First-principles data

| Compound | Symmetry | System | Method | Conduction band minimum below the vacuum level [eV] |
|---|---|---|---|---|
| thorium germanate(001) | I41/a, tetragonal | 14.3 Å film | DFT (PBEsol) | 3.04 |